Calculated properties

compound & space group & method & magnetic moment [μB per atom] \\
\hline
KErH2 & P-3m1 & PW91 & 0.75 \\
orthorhombic TaVO₄ & #65 & DFT-PBEsol & 0.33 \\